{"formula": "Pb3SnTe4", "sg": "Pmn2_1, No. 31", "xc": "r2SCAN+SOC", "r2SCAN gap with the coupling [eV]": 0.59}